tetragonal MgRb₂SiSe₄ (I-42m, #121), lattice fixed to that of Rb₂MgSiS₄
functional: HSE06 hybrid DFT
remark: without LO-TO splitting
highest Γ-point phonon frequency: 441 cm⁻¹

trigonal Al₆N₂P₃As (P3m1, #156)
functional: PET-MAD-S 1.6 (machine-learned potential)
elastic tensor component C44: 50.41 GPa
Poisson's ratio νH in the Hill approximation: 0.273
Vickers hardness predicted by an empirical model: 7.862 GPa
speed of sound (longitudinal, polycrystalline): 7.604 km s⁻¹
isotropic aggregate VS: 4.252 km s⁻¹
elastic-constant Debye temperature TD: 546.0 K

orthorhombic intermetallic CaLaIrGa (Amm2, #38)
functional: r2SCAN meta-GGA
intrinsic resistivity at 300 K: 59 μΩ·cm

monoclinic HgAgPS₄ (Pc, #7)
functional: DFT-LDA
average volume per atom: 20 Å³ per atom

CsScS2 (P63/mmc), -4.5% uniaxial strain along [1-100]
functional: DFT-LDA
computed minimum direct band gap: 2.007 eV

orthorhombic In₅As₄Sb (Imm2, #44)
functional: r2SCAN meta-GGA
average nearest-neighbor distance: 2.662 Å
lattice parameter a: 4.386 Å
b: 21.93 Å
c-axis length: 6.190 Å
mean In-site bond distance (CN = 4): 2.686 Å

tetragonal aluminum selenide Al₂Se₅ (I4/m, #87), ε_[100] = +1%, uniaxial
functional: r2SCAN meta-GGA
c-axis length: 6.391 Å
ρ: 4.173 g/cm³
average nearest-neighbor distance: 2.453 Å
minimum distance from Se to its nearest neighbors: 2.415 Å
distance from Se to its farthest first-shell neighbor: 2.682 Å
average strain perpendicular to the loading direction: 0.043 %

InAlPSb (Pmm2)
functional: PET-OMAD-S (machine-learned potential)
remark: without LO-TO splitting
highest Γ-point phonon frequency: 384 cm⁻¹

hR24-WB3 (R-3m)
functional: HSE06 hybrid DFT
average volume per atom: 9 Å³ per atom

orthorhombic barium strontium oxide BaSr₂O₃ (Cmcm, #63)
functional: mBEEF
heat of formation: -2.8 eV per atom

triclinic As₂OSeS (P1, #1)
functional: HSE06+D3(BJ)
remark: without LO-TO splitting
highest Γ-point phonon frequency: 757 cm⁻¹

tetragonal lanthanum scandium tin nitride La₂Sc₂Sn₂N (I4/mmm, #139)
functional: PET-MAD-S 1.6 (machine-learned potential)
bulk modulus K: 58 GPa

Rh2ZnIn (P4/mmm)
functional: r2SCAN meta-GGA
electronic density of states near the Fermi level (within about 0.2 eV): 0.312 states/eV per atom
avg. Fermi velocity vF: 6.365 10⁵ m/s

monoclinic Pb₃S₂BrCl (Cm, #8)
functional: PET-OMat-S (machine-learned potential)
average volume per atom: 34 Å³ per atom

monoclinic potassium bismuth oxide KBiO₂ (C2/c, #15), +3% (010) biaxial strain, out-of-plane dimension fixed
functional: DFT (PBEsol)
strain energy Es: 11.16 meV per atom
average in-plane stress (tensile positive): 2.953 GPa

tetragonal intermetallic Mg₂Ti₃Ag (P4/mmm, #123)
functional: WC
net magnetic moment μ: 0.2 μB/atom